Simulation summary

| compound | space group | functional | remark | mixing energy relative to RaIn₂Br₆ and RaAl₂Br₆ in the R3 structure [meV atom⁻¹] |
|---|---|---|---|---|
| RaAlInBr6 | R3 | SOGGA | doubtful: it includes the strain energy of another functional's geometry | -10.90 |